Simulation summary

metathesis reaction Zr(CH3)3Cl + Al(CH3)3 → Zr(CH3)4 + Al(CH3)2Cl in the gas phase by collision-limit rate theory on ωB97M-V//ωB97X-D3(BJ) (remark: not checked against measurements; no saddle was found, and the real rate may be far lower) → log10 P_rxn per collision (upper limit, 100 °C, high-P limit) -5.4, log10 P_rxn per collision (upper limit, 200 °C, high-P limit) -4.1, log10 P_rxn per collision (upper limit, 300 °C, high-P limit) -3.3, log10 P_rxn per collision (upper limit, 400 °C, high-P limit) -2.7
Mo2C [Pbcn, orthorhombic], Si diffusing by the vacancy mechanism, on the Mo site, paired with a V_Mo, axes a < c < b by PBEsol on r2SCAN geometries (remark: not checked against measurements; activation energies built on it missed their lab check) → migration energy along [001] 2.92 eV, upper limit on the migration energy for diffusion in all three dimensions 2.94 eV, highest transition-state energy among the impurity hops, referenced to the ground-state impurity–vacancy complex 2.92 eV